* Cl substituting for Al at the Σ5 (310)[001] symmetric tilt grain boundary in L12 Al3Sc, 1.89 solute atoms per nm²: r2SCAN + Landauer transport (remark: this method missed its lab check on pure metals' clean boundaries; may not be converged) specific resistance added to the clean boundary's 0.010 fΩ m², specific resistance 1.80 fΩ m², mean electron reflection probability 51.0 %, Landauer conductance per area 0.2831 ×10¹⁵ S/m²
* rocksalt SrO/BaO (110) superlattice, 2 and 1 cation planes in turn, stress-free, space group Immm, pseudocubic axes a ≤ b: DFT-PBEsol (remark: the same calculation in PBEsol on the r2SCAN+rVV10 structure missed its lab check) optical permittivity along a 4.02, optical permittivity along b 4.02, optical permittivity along c 4.05
* L12 GaPt₃ (Pm3̄m), r2SCAN-optimized geometry: DFT-PBEsol (remark: the lattice has imaginary phonons at 295 K in one or more functionals) product ρλ of resistivity and mean free path (constant mean free path) 11.7 ×10⁻¹⁶ Ω m²
* low-density a-InGaZnO₄ model with ρ = 5.53 g·cm⁻³, O atom (bonded to 1 Ga and 3 Zn; 3.43 Å from the defect) at an O vacancy holding two H (charge +2; as one H on metal and a hydroxyl; the missing O was bonded to 1 In, 1 Ga and 1 Zn; nearest metals Zn at 1.9 Å, In at 2.1 Å, Ga at 2.7 Å, Zn at 3.4 Å and Zn at 3.4 Å): LAK on r2SCAN geometries (remark: such values missed their lab check; a learned potential made the glass) quadrupole coupling C_Q of ¹⁷O 1.91 MHz